The osmium interstitial in diamond cubic elemental silicon (charge 0, spin 1, about Td symmetry, nucleus: Os with 10 Si at 2.45 to 2.72 Å, part of the defect and with the most spin) was studied in PBEsol on HSE06 geometries (remark: transition-metal guests' couplings missed their lab check; the orbital term is left out, and may be large; the isotropic part lacks core polarization), where its axial ¹⁸⁹Os hyperfine coupling b (A∥ = a + 2b) equals 0.00 MHz.